Simulation summary

r2SCAN gives orthorhombic TlI a r2SCAN-calculated gap in the absence of spin-orbit effects of 2.44 eV. In experiments on it, the band gap is 2.8 eV.